Hf2FePtSb2 (I-42d), +2.4% biaxial strain in the (001) plane, other dimensions held / HSE06 (remark: doubtful: two programs disagree under PBEsol) / energy relative to the unstrained cell: 24.70 meV/atom
BaZrO3 (I4/mcm), +6.75% shear strain between [100] and [001] / rigid-ion Morse (force field) (remark: doubtful) / energy relative to the unstrained cell: 17.45 meV/atom / shear stress: 5.616 GPa
Al5B2P2As5 (R3m), +3% biaxial strain in the (0001) plane, other dimensions held / MACE-MPA-0 (machine-learned potential) / energy relative to the unstrained cell: 20.90 meV/atom / mean in-plane stress, positive in tension: 5.366 GPa
γ-GaSe (R3m), +1.6% uniaxial strain along [1-100] / r2SCAN+D3(BJ) / energy relative to the unstrained cell: 1.830 meV/atom / uniaxial stress, positive in tension: 1.529 GPa
Pt2Al (Pnma), +1.5% biaxial strain in the (100) plane, other dimensions held / MEAM (force field) / energy relative to the unstrained cell: 10.26 meV/atom / mean in-plane stress, positive in tension: 7.334 GPa
LaY2ScP4 (Imma), -1.5% biaxial strain in the (001) plane / PET-OMAD-S (machine-learned potential) / energy relative to the unstrained cell: 4.967 meV/atom / mean in-plane stress, positive in tension: -2.464 GPa
Hg3HfSe2Br6 (P21/c), +2.25% shear strain between [100] and [010] / PET-OMAD-S (machine-learned potential) / energy relative to the unstrained cell: 0.538 meV/atom / shear stress: 0.267 GPa
Ag3CuSe2 (R32), -1.5% biaxial strain in the (11-20) plane, other dimensions held / r2SCAN / energy relative to the unstrained cell: 4.742 meV/atom / mean in-plane stress, positive in tension: -2.502 GPa
TcCuF6 (R-3), -0.75% biaxial strain in the (0001) plane / r2SCAN / energy relative to the unstrained cell: 0.437 meV/atom / mean in-plane stress, positive in tension: -0.422 GPa
L12 Pd3Sn (Pm-3m), -3% biaxial strain in the (001) plane / r2SCAN / energy relative to the unstrained cell: 21.68 meV/atom / mean in-plane stress, positive in tension: -7.798 GPa
Zn4S2SeTe (P3m1), +2% uniaxial strain along [0001] / PBEsol / energy relative to the unstrained cell: 2.729 meV/atom / uniaxial stress, positive in tension: 2.182 GPa
YAuO2 (P63/mmc), +3% uniaxial strain along [11-20] / PET-OMAD-S+D3(BJ) (machine-learned potential) / energy relative to the unstrained cell: 5.965 meV/atom / uniaxial stress, positive in tension: 3.919 GPa
inverse perovskite Ti3AlN, +3.6% uniaxial strain along [001], other dimensions held / PBEsol / energy relative to the unstrained cell: 10.13 meV/atom / uniaxial stress, positive in tension: 6.924 GPa
AgAlSe2 (P-4m2), -1.5% biaxial strain in the (001) plane / r2SCAN+D3(BJ) / energy relative to the unstrained cell: 2.396 meV/atom / mean in-plane stress, positive in tension: -1.044 GPa
cubic TiS2 (Fd-3m), -0.8% uniaxial strain along [001] / r2SCAN-L / energy relative to the unstrained cell: 0.316 meV/atom / uniaxial stress, positive in tension: -0.490 GPa
tetragonal CaTiO3, -1.5% uniaxial strain along [110] / r2SCAN / energy relative to the unstrained cell: 2.411 meV/atom / uniaxial stress, positive in tension: -4.678 GPa